compound & symmetry & functional & heat of formation [eV per atom] \\
\hline
RbScS2 & R-3m, No. 166 & WC & -1.9 \\
Au6Ag5Cu & Immm, No. 71 & PET-OMAD-S (machine-learned potential) & 0.0 \\
Nb12Ta3Mo & Amm2, No. 38 & PET-OMAD-S (machine-learned potential) & 0.0 \\
Pd2NiTe6 & P-31m, No. 162 & r2SCAN+rVV10 & -0.3 \\